First-principles data

amorphous In-Ga-Zn oxide (In:Ga:Zn = 1:1:4), Zn atom (bonded to 4 O; to 5 O without the defect; 2.57 Å from the defect) at an O vacancy holding two H (charge 0; as two H on metals; the missing O was bonded to 1 In, 1 Ga and 2 Zn; nearest metals Ga at 1.8 Å, Zn at 2.1 Å, In at 2.4 Å, Zn at 2.6 Å and Ga at 3.3 Å) / HSE06 on r2SCAN geometries (remark: such values missed their lab check; a learned potential made the glass) / quadrupole coupling C_Q of ⁶⁷Zn: 20.8 MHz
α-cristobalite SiO2 (101) with silanol number α_OH = 4.9 nm⁻² (single silanols), surface O atom (bonded to H and Si, and to Cr of the adsorbate; donating an H bond to O; 0.3 Å below the adsorbate-free surface's top heavy atom) beside the adsorbed product of the step Cr(CO)6 → Cr(CO)5* + CO, areal coverage of 0.61 per square nanometer / PBEsol ΔSCF on r2SCAN+rVV10 geometries (remark: its lab check passed, but had no case like this; the product may have lower forms) / core-level O 1s binding energy (from the vacuum level of the adsorbate-free surface, calibrated to one measured line): 538.78 eV / core-level O 1s binding-energy shift (relative to the substrate's own line): 0.84 eV
reaction MoHCp2* → MoH(Cp)* + (Cp)* on Mo(111) / harmonic transition-state theory on RPBE//rev-vdW-DF2 (remark: an adsorbate's ring lies on the surface, and has nearly left its metal) / log10 of the forward rate constant in s⁻¹ (200 °C): 9.2 / log10 of the forward rate constant in s⁻¹ (300 °C): 9.9 / log10 of the forward rate constant in s⁻¹ (400 °C): 10.3
ordered Mg0.75Cd0.25Te [P-43m, no. 215], point defect P(Cd), alloy with ordered site occupancies / hybrid DFT (HSE06) / distance from the P atom to its nearest neighbour, Te (charge +2): 2.61 Å / displacement of the P atom from the lattice site (charge +2): 0.01 Å / distance from the P atom to its nearest neighbour, Te (charge +1): 2.70 Å / displacement of the P atom from the lattice site (charge +1): 0.01 Å / distance from the P atom to its nearest neighbour, Te (charge 0): 2.69 Å / displacement of the P atom from the lattice site (charge 0): 0.58 Å
hexagonal lanthanum sesquioxide, V(O)–Sr(La) center, charge 0, spin 1/2, on the O site with 6 La at a mean 2.73 Å, about Cs symmetry, nucleus: La with 7 O at 2.35 to 2.73 Å, 5.52 Å from the atom with the most spin / PBEsol on HSE06 geometries (remark: the isotropic part lacks core polarization) / isotropic ¹³⁹La hyperfine coupling a: 13.0 MHz / axial ¹³⁹La hyperfine coupling b (A∥ = a + 2b): 0.15 MHz
periclase (magnesium monoxide), point defect C(O), C3v-symmetric defect, net charge +4 / PBEsol at r2SCAN's lattice / mean distance from C to 3 O neighbours (for the defect's C): 1.460 Å
neutral complex [Sn(C2H3O2)2(H2O)2] in water, seesaw, singlet, ligand bound by 2 carboxyl O; ligand, in any protonation state: acetate / B3LYP-D4/C-PCM with 12 explicit outer waters / mean bond length from Sn to the ligand's carboxyl O: 2.221 Å / mean bond length from Sn to water: 2.502 Å / number of hydrogen bonds donated to the outer waters: 3 / number of hydrogen bonds accepted from the outer waters: 5
second transition state in the aqueous oxidation of the Si-As bond of SiH2(OH)-AsH2 (a cluster model of arsenic-doped silicon) by H2O2 with HF, 3 further explicit waters, etchant at 1 mol/L, its parts already together, multistep oxidation; at this point: As-O forms, Si-As breaks, O-O breaks and 2 H transfers / B3LYP-D4/C-PCM / Si-As distance (bond to the leaving group): 2.543 Å / magnitude of the imaginary frequency: 179 cm-1
CH3CHI adsorbed on Ru(0001) precovered with 1.9 (Cp) per nm², 1.59 nm² cell / rev-vdW-DF2 (remark: an adsorbed state may be short-lived) / shortest bond from adsorbate H to surface Ru: 1.97 Å / shortest bond from adsorbate I to surface Ru: 2.73 Å / longest C-H bond length within the adsorbate: 1.22 Å / C-C bond length within the adsorbate: 1.44 Å / C-I bond length within the adsorbate: 2.15 Å
Mo2N [I41/amd], free-standing 1.19 nm thick (001) film, 18 atomic layers, 300 K, current along the more conductive in-plane <100> axis / RPBE on rescaled r2SCAN geometries (remark: not checked against measurements) / ballistic conductance per width (Fermi level shifted by -0.2 eV): 12.0 G₀/nm / ballistic conductance per width (Fermi level shifted by -0.1 eV): 11.5 G₀/nm / ballistic conductance per width (Fermi level shifted by +0.1 eV): 10.4 G₀/nm / ballistic conductance per width (Fermi level shifted by +0.2 eV): 11.2 G₀/nm
B at the Cu(111)/α-Al2O3(0001) coincidence interface with Al-terminated α-Al2O3, 0.72 nm² of interface per solute atom, surface cell ratio 13:4, relative rotation 13.9°, residual Al2O3 strain -4.2% / -4.2% / DFT (PBEsol) (remark: not checked against measurements; an idealized interface, with no sites tried inside the Al2O3; the cell's two interfaces act on each other across the thin layer; a lower, rearranged form isn't counted) / segregation energy from an interstitial site in bulk Cu (negative if bound) (most stable site): -2.82 eV
amorphous Ni45Al30N25, melt-quenched, begun with parallel moments, atoms at rest / LDA + Kubo-Greenwood on PBEsol geometries (remark: the same calculation in PBEsol missed its lab check on glasses; the true value may be far higher, owing to localization; its elements have begun to separate, so it may depend on the cell's size; a learned potential made the glass) / residual resistivity of one spin channel alone (spin parallel to the starting moments): 560 μΩ cm / residual resistivity of one spin channel alone (spin antiparallel to the starting moments): 560 μΩ cm
amorphous In-Zn oxide (In:Zn = 5:1), In atom (bonded to 5 O; 2.00 Å from the defect) at an O vacancy (charge 0; the missing O was bonded to 3 In; nearest metals In at 1.6 Å, In at 1.7 Å, In at 2.0 Å and In at 3.8 Å) / DFT (r2SCAN) (remark: not checked against measurements; a learned potential made the glass; with the core hole its sign may differ) / initial-state In 1s binding-energy shift (relative to its element's mean in the defect-free film): 0.39 eV / initial-state In 1s binding-energy shift (relative to the same atom without the defect): 0.19 eV
polar orthorhombic hafnium(IV) oxide [Pca21, no. 29], Si(Hf)–Sc(Hf) center, charge 0, spin 1/2, about C1 symmetry, nucleus: Hf with 7 O at 2.05 to 2.37 Å, 3.57 Å from the atom with the most spin / hybrid DFT (HSE06) (remark: a lower, rearranged state exists; the electron may be partly the host's own) / net spin on the atom (in its Voronoi cell): -0.001 electrons / net d spin on the atom (in its PAW sphere): -0.001 electrons
As vacancy complexed with H near the interface of coherently strained In0.5Ga0.5As on InP(001), in the In0.5Ga0.5As, 0.8 Å away from interface 1 / DFT (r2SCAN) (remark: one site in one model; not checked against measurements) / binding energy (positive if bound) relative to interstitial H 8.9 Å into the In0.5Ga0.5As (Fermi level at the VBM of In0.5Ga0.5As): 0.88 eV / binding energy (positive if bound) relative to interstitial H 8.9 Å into the In0.5Ga0.5As (Fermi level at mid-gap of In0.5Ga0.5As): 1.07 eV / binding energy (positive if bound) relative to interstitial H 8.9 Å into the In0.5Ga0.5As (Fermi level at the CBM of In0.5Ga0.5As): 1.25 eV
h-boron nitride [P63/mmc, no. 194], V(N)–Si(B) center, at the measured lattice, charge -1, spin 1/2, about C2 symmetry, nucleus: N with 2 B at 1.42 to 1.43 Å and 1 Si at 1.86 Å, 1.86 Å from the atom with the most spin, mean of 2 alike / PBEsol on HSE06 geometries / isotropic ¹⁴N hyperfine coupling a: 8.45 MHz / axial ¹⁴N hyperfine coupling b (A∥ = a + 2b): 1.11 MHz / quadrupole coupling eQVzz/h of ¹⁴N: -0.59 MHz / net spin on the atom (in its Voronoi cell): 0.026 electrons
(110) CuCl surface, reaction Cu* + Cl* + H2O(g) → Cu(OH)* + HCl(g) at a top Cu atom (originally bonded to 3 Cl), 1.60 nm² supercell / rev-vdW-DF2//r2SCAN+rVV10 (remark: not checked against measurements; the whole slab distorted, so it may not be the real surface) / reaction energy of the ligand's uptake: 0.86 eV
N2O on Me-amd-precovered Rh(111) (2.5 Me-amd/nm²), 1.57 nm² cell, Me-amd: N,N'-dimethylacetamidinate / rev-vdW-DF2 (remark: this method missed its lab check on clean surfaces) / adsorption energy (negative if bound): -0.89 eV
gallium zinc oxide (amorphous, 1 Ga per 5 Zn), O atom (bonded to 4 Zn at 1.87 to 2.16 Å), pristine structure from quench run 5 / HSE06 on r2SCAN geometries (remark: such values missed their lab check; a learned potential made the glass) / quadrupole coupling C_Q of ¹⁷O: 2.61 MHz
adsorbed XeF2 on fluorinated bixbyite-phase Y2O3(111) with a bridging F density of 3.1 nm⁻², non-dissociative adsorption, θ = 0.52 nm⁻² / RPBE-D3//r2SCAN+rVV10 (remark: not checked against measurements; at best metastable, as a reacted form is lower in r2SCAN+rVV10) / adsorption energy (negative if bound): -0.47 eV
(2×1)-reconstructed Ge(100) surface with each dimer atom capped by one H, surface Ge atom (bonded to H and 2 Ge, and to O of the adsorbate; 0.1 Å above the adsorbate-free surface's top heavy atom; one of 2 alike) beside reacted O2 (inserted into a surface Ge-Ge bond), areal coverage of 0.78 per square nanometer / r2SCAN+rVV10 (remark: other products may be lower) / bond length Ge-H: 1.54 Å / shortest bond length Ge-Ge: 2.43 Å / longest bond length Ge-Ge: 2.45 Å / bond length Ge-O (to the adsorbate): 1.83 Å
V2AlC [P63/mmc], Ni migration by the interstitial mechanism / DFT (r2SCAN) (remark: not checked against measurements) / migration barrier (within the (001) plane): 0.76 eV / upper bound on the migration barrier (in all three dimensions): 6.18 eV / solution energy at the highest saddle (against bulk Ni): 2.20 eV
N2O adsorbate on the clean (111) surface of aluminum, non-dissociative adsorption, θ = 0.91 nm⁻² / r2SCAN+rVV10 (remark: at best metastable, as a reacted form is lower in r2SCAN+rVV10) / work function change on adsorption: 0.37 eV
HfZrO4 [Pc], C on O's site next to Ta on Hf's site, polar orthorhombic phase, Hf and Zr in alternate (001) planes, charge 0, spin 1/2, on the O site with 2 Hf and 1 Zr at a mean 2.11 Å, about C1 symmetry, nucleus: Ta with 1 C at 1.97 Å and 6 O at 2.04 to 2.26 Å, part of the defect, 1.97 Å from the atom with the most spin / DD-PBE0 on HSE06 geometries (remark: transition-metal guests' couplings missed their lab check; this charge is never the stable one; the orbital term is left out, and may be large; the isotropic part lacks core polarization) / axial ¹⁸¹Ta hyperfine coupling b (A∥ = a + 2b): -11.2 MHz